DFT results

| Compound | Space group | Functional | ΔH_f [eV per atom] |
|---|---|---|---|
| Tl2MoOF5 | I4mm, No. 107 | HSE06+D3 | -2.21 |
| Hf7Rh3 | P63mc | r2SCAN | -0.54 |